formula  case  functional  remark  result
8-formula-unit SrHfO$_3$ perovskite supercell with 1 Cd substituted for Sr  unstressed P$\bar{4}$m2 structure  r2SCAN+rVV10  not checked against measurements  theoretical bandgap energy 4.63 eV
antipolar orthorhombic (Pbca) ZrO2 with La on 6.25% of the cation sites and compensating vacancies on 1.56% of the O sites  clamped to the polar phase's (001) plane at +2% biaxial strain, in its own lowest orientation, one quasi-random Zr30La2O63 cell  HSE06 on r2SCAN+rVV10 geometries  not checked against measurements  theoretical bandgap energy (counting any defect levels) 5.08 eV
ZrS$_2$/Al$_2$Se$_3$ heterobilayer with polar α-In$_2$Se$_3$-type Al$_2$Se$_3$  commensurate 1×1/1×1 heterobilayer, strain applied to the polar layer, whose dipole points at ZrS$_2$ on its 4-fold coordinated face  rev-vdW-DF2 with spin-orbit coupling  not checked against measurements; rough, as the gap is nearly or fully closed; a negative gap means that bands overlap  theoretical bandgap energy -0.12 eV
polar Pca2₁ Hf$_{0.5}$Zr$_{0.5}$O$_2$ containing Sr on 3.12% of cation sites together with compensating O-site vacancies on 1.56% of O sites  (111) epitaxial film, biaxial strain of -3%, alloy modelled by one Zr$_{16}$Hf$_{15}$SrO$_{63}$ SQS, spatially uniform switching by oxygen transit through the metal planes, via Pbcm  HSE06 on r2SCAN+rVV10 geometries  -  theoretical bandgap energy (at the transition state) 5.01 eV
polar orthorhombic Pca21 phase of ZrO$_2$ codoped with nitrogen on 1.56% and chlorine on 1.56% of the anion sites  homogeneous switching, Pca2_1 → Pbcm → Pca2_1 with O crossing the cation planes, stress-free Zr$_{32}$O$_{62}$NCl cell  HSE06 on r2SCAN+rVV10 geometries  -  theoretical bandgap energy (at the transition state) 5.07 eV
polar orthorhombic Hf$_{0.5}$Zr$_{0.5}$O$_2$ (space group Pca2₁)  (011) film, ε$_{xx}$ = ε$_{yy}$ = +3%, single SQS cell (Hf$_{16}$Zr$_{16}$O$_{64}$), lowest unconstrained switching pathway found, 32 f.u. switched  HSE06 on r2SCAN+rVV10 geometries  -  theoretical bandgap energy (at the transition state) 5.56 eV
wurtzite Al0.75Sc0.25N with Zn on 8.33% of the cation sites and Ti on 8.33% of the cation sites  stress-free, one quasi-random Al28Sc12Ti4Zn4N48 cell, lowest unconstrained path found for polarization reversal in 48 formula units  HSE06 on r2SCAN+rVV10 geometries  -  theoretical bandgap energy (at the transition state) 2.83 eV
layer-doped Pca21 HfO$_2$ (Sr cation fraction 6.25%, adjacent cation planes parallel to the ab plane filled in succession, charge compensated by vacancies on 3.12% of the O sublattice)  stress-free Hf$_{30}$Sr$_2$O$_{62}$ supercell, uniform polarization switching with interchange of the polar and nonpolar layers  HSE06 on r2SCAN+rVV10 geometries  -  theoretical bandgap energy (at the transition state) 5.47 eV
polar orthorhombic (Pca21) Hf0.5Zr0.5O2 with Mg on 6.25% of the cation sites and compensating vacancies on 3.12% of the O sites  (001) film at -2% biaxial strain, one quasi-random Hf15Zr15Mg2O62 cell, uniform polarization reversal with oxygen crossing the cation planes, through Pbcm  HSE06 on r2SCAN+rVV10 geometries  -  theoretical bandgap energy (at the transition state) 4.75 eV
nitrogen- and fluorine-codoped monoclinic Hf$_{0.5}$Zr$_{0.5}$O$_2$, space group P21/c, with N on 3.12% and F on 3.12% of anion sites  cell and ions relaxed to zero stress, single Hf$_{16}$Zr$_{16}$O$_{60}$N$_2$F$_2$ SQS cell  r²SCAN  not checked against measurements  theoretical bandgap energy (counting any defect levels) 4.10 eV
a bilayer of PtSSe (S-Pt-Se from the bottom) on HfS2 in AbC AbC stacking  sites lettered from the bottom, anions in capitals, strained to a common lattice  DFT-LDA  not checked against measurements  theoretical bandgap energy 0.50 eV
polar Pca2₁ phase of HfO$_2$ with 6.25 cat.% Sc and 3.12 cat.% W  0 GPa, one Hf$_{29}$Sc$_2$WO$_{64}$ quasirandom supercell, spatially uniform +P to −P switching, tetragonal pathway  HSE06 on r2SCAN+rVV10 geometries  -  theoretical bandgap energy (at the transition state) 4.25 eV